DFT results

Crystal & Space group & Theory & Result \\
\hline
La2AgSn & Fm-3m & DFT-r2SCAN & plasma frequency 2.37 eV; rms Fermi velocity ⟨v_F²⟩^(1/2) 3.91 ×10⁵ m/s; ρλ 40.0 ×10⁻¹⁶ Ω m²; current spin polarization 71 % \\
tetragonal Rh3Sr2As4 & P4mm, tetragonal & DFT-r2SCAN & plasma frequency 3.16 eV; rms Fermi velocity ⟨v_F²⟩^(1/2) 4.28 ×10⁵ m/s; ρλ 22.9 ×10⁻¹⁶ Ω m²; lowest plasma frequency ωp 0.86 eV; ħω_p (max) 3.82 eV; resistivity × MFP along the best axis 15.6 ×10⁻¹⁶ Ω m² \\
orthorhombic TaOsCsO6 & Imma, orthorhombic & DFT-r2SCAN & plasma frequency 1.01 eV; rms Fermi velocity ⟨v_F²⟩^(1/2) 0.99 ×10⁵ m/s; ρλ 68.6 ×10⁻¹⁶ Ω m²; lowest plasma frequency ωp 0.45 eV; ħω_p (max) 1.54 eV; resistivity × MFP along the best axis 41.2 ×10⁻¹⁶ Ω m² \\
tetragonal InRuEr2 & P4/mmm, tetragonal & DFT-r2SCAN & plasma frequency 4.51 eV; rms Fermi velocity ⟨v_F²⟩^(1/2) 6.91 ×10⁵ m/s; ρλ 17.1 ×10⁻¹⁶ Ω m²; lowest plasma frequency ωp 4.09 eV; ħω_p (max) 5.25 eV; resistivity × MFP along the best axis 12.5 ×10⁻¹⁶ Ω m² \\
orthorhombic Zn2AuSr2 & Amm2, orthorhombic & DFT-r2SCAN & plasma frequency 4.63 eV; rms Fermi velocity ⟨v_F²⟩^(1/2) 5.66 ×10⁵ m/s; ρλ 14.4 ×10⁻¹⁶ Ω m²; lowest plasma frequency ωp 4.46 eV; ħω_p (max) 4.82 eV; resistivity × MFP along the best axis 14.1 ×10⁻¹⁶ Ω m² \\
hexagonal Rh3GdB2 & P6/mmm, hexagonal & DFT-r2SCAN & plasma frequency 4.84 eV; rms Fermi velocity ⟨v_F²⟩^(1/2) 4.85 ×10⁵ m/s; ρλ 11.0 ×10⁻¹⁶ Ω m²; lowest plasma frequency ωp 3.06 eV; ħω_p (max) 7.18 eV; resistivity × MFP along the best axis 5.21 ×10⁻¹⁶ Ω m² \\
tetragonal BiSn2Ag2 & P4/mbm, tetragonal & DFT-r2SCAN & plasma frequency 5.72 eV; rms Fermi velocity ⟨v_F²⟩^(1/2) 7.88 ×10⁵ m/s; ρλ 13.0 ×10⁻¹⁶ Ω m²; lowest plasma frequency ωp 5.51 eV; ħω_p (max) 6.13 eV; resistivity × MFP along the best axis 11.6 ×10⁻¹⁶ Ω m² \\
orthorhombic FeMnHf & Imma, orthorhombic & DFT-r2SCAN & plasma frequency 3.72 eV; rms Fermi velocity ⟨v_F²⟩^(1/2) 3.76 ×10⁵ m/s; ρλ 14.2 ×10⁻¹⁶ Ω m²; lowest plasma frequency ωp 3.55 eV; ħω_p (max) 3.82 eV; resistivity × MFP along the best axis 13.3 ×10⁻¹⁶ Ω m² \\
hexagonal Sn2In3CoLa3 & P-62m, hexagonal & DFT-r2SCAN & plasma frequency 1.96 eV; rms Fermi velocity ⟨v_F²⟩^(1/2) 3.53 ×10⁵ m/s; ρλ 48.2 ×10⁻¹⁶ Ω m²; lowest plasma frequency ωp 1.94 eV; ħω_p (max) 1.99 eV; resistivity × MFP along the best axis 47.4 ×10⁻¹⁶ Ω m² \\
tetragonal Al8Rh4Y & I4/mmm, tetragonal & DFT-r2SCAN & plasma frequency 3.87 eV; rms Fermi velocity ⟨v_F²⟩^(1/2) 4.52 ×10⁵ m/s; ρλ 17.0 ×10⁻¹⁶ Ω m²; lowest plasma frequency ωp 3.56 eV; ħω_p (max) 4.02 eV; resistivity × MFP along the best axis 15.9 ×10⁻¹⁶ Ω m² \\
tetragonal Am2CoBaS5 & I4/mcm, tetragonal & DFT-r2SCAN & plasma frequency 0.58 eV; rms Fermi velocity ⟨v_F²⟩^(1/2) 0.66 ×10⁵ m/s; ρλ 105 ×10⁻¹⁶ Ω m²; lowest plasma frequency ωp 0.53 eV; ħω_p (max) 0.67 eV; resistivity × MFP along the best axis 78.8 ×10⁻¹⁶ Ω m² \\
Sr8RhCu2 & C2/m & r2SCAN+rVV10 & plasma frequency 1.82 eV; rms Fermi velocity ⟨v_F²⟩^(1/2) 3.12 ×10⁵ m/s; ρλ 50.5 ×10⁻¹⁶ Ω m²; lowest plasma frequency ωp 1.69 eV; ħω_p (max) 1.93 eV; resistivity × MFP along the best axis 44.9 ×10⁻¹⁶ Ω m² \\